Simulation summary

When NaLiZnTe2 in #119 is calculated with DFT-r2SCAN (remark: without LO-TO splitting), the maximum zone-center phonon frequency (no LO-TO splitting) is 349 cm-1.